Computed values

Task: estimate the HSE06 result for CdSiN2(101) [I-42d, #122] (terminated by a half-occupied layer of N over Cd, from the bulk band edges).
Answer: electron affinity 2.41 eV

Q: What does HSE06 give for the (100) surface of AuSb2F12 [P-1] (ending in F over 2 F, from the bulk band edges)?
A: The electron affinity is 7.26 eV.

Task: estimate the r²SCAN+U result for trivanadium heptoxide(100) [C2/c, #15] (terminated by O over O and VO, from the bulk band edges).
Answer: electron affinity 5.73 eV

Q: What does r2SCAN give for the (110) surface of rock-salt RbF [Fm-3m] (ending in RbF over RbF, from the bulk band edges)?
A: The electron affinity is -0.12 eV.

Task: estimate the r²SCAN+rVV10 result for PtB2S4O16(100) [P-1, #2] (terminated by O over SO2, from the bulk band edges).
Answer: electron affinity 4.73 eV

Q: What does HSE06 give for BaBi2B4O10(010) [P2_1/c, #14] (terminated by O (out of BaBO2) over a half-occupied layer of O, O, BaBO (out of BaBO2) and B, from the bulk band edges)?
A: The electron affinity is 2.82 eV.

Task: estimate the r2SCAN result for lithium hexatitanate(110) [C2/m, #12] (terminated by O over O and TiO, from the bulk band edges).
Answer: electron affinity 3.89 eV

Q: What does HSE06 give for Ba6As2PN(011) [P2_1/c, #14] (terminated by a half-occupied layer of Ba over BaAs, from the bulk band edges)?
A: The electron affinity is 1.18 eV.

Task: estimate the r2SCAN result for Sr3CaRhO6(11-20) [R-3c, #167] (terminated by 2 Sr over 2 O, from the bulk band edges).
Answer: electron affinity 2.74 eV

Task: estimate the r²SCAN+rVV10 result for La2CuScTe5(001) [Cmc2_1, #36] (terminated by a half-occupied layer of La over Te and La, from the bulk band edges).
Answer: electron affinity 3.97 eV

Q: What does HSE06 give for Ba3In(BO3)3(11-20) [R-3, #148] (terminated by a half-occupied layer of Ba2O2 over Ba, from the bulk band edges)?
A: The electron affinity is -0.90 eV.

Task: estimate the r²SCAN+U result for Ce2NCl3(011) [Ibam, #72] (terminated by Ce over Cl, from the bulk band edges).
Answer: electron affinity 1.68 eV

Q: What does r2SCAN give for ordered Mg0.5Zn0.5S(100) [Pna2_1, #33] (terminated by MgZnS2 over MgZnS2, from the bulk band edges)?
A: The electron affinity is 3.07 eV.

Q: What does r2SCAN give for the (001) surface of RbCuCl3 [C2/c] (ending in Cl over Rb, from the bulk band edges)?
A: The electron affinity is 5.04 eV.

Q: What does HSE06 give for PdSiS3(100) [C2/m, #12] (terminated by S over S and Pd, from the bulk band edges)?
A: The electron affinity is 4.40 eV.

Q: What does r2SCAN give for the (001) surface of MgSnP2 [I-42d] (ending in half a plane of P over MgSn, from the bulk band edges)?
A: The electron affinity is 3.89 eV.

Q: What does HSE06 give for the (110) surface of CaTiSiO5 [C2/c] (ending in O over CaSiO, from the bulk band edges)?
A: The electron affinity is 4.14 eV.

Task: estimate the r2SCAN result for LaIr3Si7(11-23) [R-3c, #167] (terminated by Si over Si and 2 Si, from the bulk band edges).
Answer: electron affinity 4.04 eV

Q: What does HSE06 give for a (001)-oriented surface of pentahydroborite (CaB2O(OH)6·2H2O) (terminated by H over H, O (out of OH), H, H (out of OH) and O, from the bulk band edges)?
A: The electron affinity is 0.12 eV.

Q: What does r²SCAN+rVV10 give for the (11-1) surface of AsS2 [P21] (ending in S over AsS and 2 S, from the bulk band edges)?
A: The electron affinity is 4.32 eV.

Q: What does HSE06 give for spinel zinc indate(111) [Fd-3m, #227] (terminated by a half-occupied layer of In over Zn, from the bulk band edges)?
A: The electron affinity is 2.96 eV.

Q: What does HSE06 give for Y2(CO3)2(C2O4)·2H2O(010) [Cmcm, #63] (terminated by a half-occupied layer of O over C, from the bulk band edges)?
A: The electron affinity is 3.85 eV.

Q: What does r2SCAN give for cesium tetradecahydrononaborate(010) [P-1, #2] (terminated by H over BH2, from the bulk band edges)?
A: The electron affinity is 1.83 eV.

Q: What does r2SCAN give for RbSbBrF3(010) [P-1, #2] (terminated by F over Sb, from the bulk band edges)?
A: The electron affinity is 1.99 eV.

Q: What does HSE06 give for monoclinic BaMo2TeO9(001) (terminated by O over Te, from the bulk band edges)?
A: The electron affinity is 4.69 eV.

Task: estimate the HSE06 result for SrCu4S3(001) [Cmcm, #63] (terminated by SrS over Cu, from the bulk band edges).
Answer: electron affinity 2.91 eV

Q: What does HSE06 give for a (011)-oriented surface of LaNiO2(O2) [P-1, #2] (terminated by O over O, from the bulk band edges)?
A: The electron affinity is 5.18 eV.

Q: What does r2SCAN give for SrMgSi(001) [Pnma, #62] (terminated by Sr over Si, from the bulk band edges)?
A: The electron affinity is 1.87 eV.

Task: estimate the HSE06 result for Ge3As2Te6(0001) [R-3m, #166] (terminated by Te over As, from the bulk band edges).
Answer: electron affinity 4.09 eV

Q: What does HSE06 give for Ca3Fe4V6O24(010) [P-1, #2] (terminated by O over FeO2, from the bulk band edges)?
A: The electron affinity is 4.27 eV.

Q: What does HSE06 give for barium magnesium disilicate(001) [C2/c, #15] (terminated by O over Ba and SiO, from the bulk band edges)?
A: The electron affinity is 0.86 eV.

Q: What does HSE06 give for the (10-116) surface of Cd4TeSe3 [R3m] (ending in Cd4TeSe3 over Cd4TeSe3, from the bulk band edges)?
A: The electron affinity is 4.69 eV.